Y2LuF3Br6 (space group C2/m)
functional: M06-SX
remark: doubtful: it includes the strain energy of another functional's geometry
alloy formation enthalpy from the Immm parent compounds YFBr2 and LuFBr2: 0.002 meV atom⁻¹